Calculated properties

SCAN run on ScAlN₂ (#8) finished: hole eff. mass (directional harmonic avg.) = 2.896 m0